Calculated properties

When Li3Pd4Ga2 in P-3m1, #164 is calculated with r2SCAN, the reflectance (450 nm) is 51 %, the reflectance (550 nm) is 67 %, the reflectance (633 nm) is 73 % and the reflectance (650 nm) is 73 %.
When Mg2Pd2Bi in P4/mbm, #127 is calculated with r2SCAN, the reflectance (450 nm) is 62 %, the reflectance (550 nm) is 72 %, the reflectance (633 nm) is 74 % and the reflectance (650 nm) is 73 %.
When YPd2Ga in R-3m, #166 is calculated with r2SCAN, the reflectance (450 nm) is 40 %, the reflectance (550 nm) is 48 %, the reflectance (633 nm) is 59 % and the reflectance (650 nm) is 61 %.
We ran r2SCAN+rVV10 on Ba6Pd2HBr3 in C2/m and found that its reflectance (450 nm) is 19 %, its reflectance (550 nm) is 20 %, its reflectance (633 nm) is 29 % and its reflectance (650 nm) is 32 %.